Li$_{3}$Al$_{2}$ in R$\bar{3}$m, No. 166 | DFT-r2SCAN | intraband plasma frequency Ω$_{p}$: 5.3 eV | v$_{F}$,rms: 0.98 ×10⁶ m/s | logarithmic average phonon frequency ω$_{log}$: 25 meV | α²F(ω)/ω-weighted RMS phonon energy: 31 meV | λ⟨(ħω)²⟩: 260 meV² | phonon energy ħω where cumulative λ(ω) reaches λ/2: 25 meV
BaSn$_{3}$ in P6$_{3}$/mmc, No. 194 | PBEsol + spin-orbit coupling | intraband plasma frequency Ω$_{p}$: 4.8 eV | v$_{F}$,rms: 0.83 ×10⁶ m/s | spin-summed density of states at the Fermi energy: 0.39 per eV per atom | electron–phonon coupling constant λ: 0.58 | transport electron-phonon coupling constant: 0.68 | median phonon energy weighted by α_tr²F(ω)/ω: 8.3 meV